Simulation summary

Substitutional Li on the vanadium site (Li_V) in L10 VIr (space group No. 123) (1/16 substitution) was studied in PBEsol (remark: doubtful: the average over energy may be far from the value at the Fermi level itself, and can even change the other way), where its DOS near E_F (about ±0.4 eV) equals 1.048 states/eV per atom.
Within PBEsol, Nb4B2SnAs (space group No. 187) is found to have a DOS near E_F (about ±0.4 eV) of 0.351 states/eV per atom.
LaRh2Pt3 (space group No. 65) was studied in LDA, where its DOS near E_F (about ±0.4 eV) equals 0.826 states/eV per atom.
Within PBEsol, substitutional Mo on the In site (Mo_In) (6-fold site) in Pt2In3 (space group No. 164) (1/18 substitution) is found to have a DOS near E_F (about ±0.4 eV) of 0.356 states/eV per atom, a spin polarisation near the Fermi level of 15.70 %, a total magnetic moment per cell of 2.512 μ_B and a largest atomic spin magnetic moment of 1.855 μ_B.
Within PBEsol, substitutional Hg on the Al site (Hg_Al) (site 4 of 4) in Al4N2PAs (space group No. 160) (1/16 substitution) is found to have a DOS near E_F (about ±0.4 eV) of 0.111 states/eV per atom.
Within TM, Au2Ga2Sn (space group No. 194) is found to have a DOS near E_F (about ±0.4 eV) of 0.318 states/eV per atom.
Within r2SCAN, a neutral Sb antisite on the Rh site (Sb_Rh) (site 2 of 2) in Rh2Sb (space group No. 62) (24 atoms/cell) is found to have a DOS near E_F (about ±0.4 eV) of 0.484 states/eV per atom.
TiCoNiAl5 (space group I4mm) was studied in rVV10, where its DOS near E_F (about ±0.4 eV) equals 0.428 states/eV per atom.